First-principles data

A neutral missing As atom (VAs) in Ba2Mn2As2O (C2/m, #12) (28-atom cell) was studied in PBEsol+DMFT, where its largest paramagnetic-state d-shell local moment at long times equals 4.739 Bohr magnetons and its maximum short-time (τ = 0) d-shell moment equals 4.769 Bohr magnetons.

a (0001)-oriented Pt8Ag surface (P-31m, #162) (13.6 Å film) was studied in GGA-PBEsol, where its surface energy γ equals 1.75 J/m2.

a (100)-oriented Sr2AlBiO6 surface (I4/m, #87) (11.1 Å film) was studied in DFT-LDA, where its E_vac − E_VBM equals 5.97 eV.

Within GGA-PBEsol, Ti4Ta4C7N (C2/m, #12) (close pair) (remark: doubtful) is found to have a defect pairing energy (negative when pairing is favourable) of 0.141 eV.

Within HSE, a (100)-oriented Li5CuO4 surface (P-1, #2) (6.6 Å film) is found to have a theoretical smallest direct gap of 3.017 eV.

A substitutional Sr impurity at the Ba site (SrBa) in Ba2Zn3In4Sn (P-4m2, #115) (25% Sr) was studied in r²SCAN (remark: doubtful: the k-mesh, or the interpolation on it, may be too coarse), where its electronic DOS in a window of about ±0.4 eV centered on the Fermi energy equals 0.330 states/eV per atom.

a (100)-oriented V2Pd surface (P4/nmm, #129) (7.4 Å film) was studied in GGA-PBEsol, where its net spin moment equals 0.25 Bohr magnetons per atom.

a (11-20)-oriented ordered Hf0.5Zr0.5N surface (P-6m2, #187) (6.3 Å film) was studied in r²SCAN, where its nearest-neighbor distance averaged over all atoms equals 2.123 Å, its vertical distance between the film's topmost and bottommost nuclei equals 4.740 Å and its shortest interatomic contact equals 2.057 Å.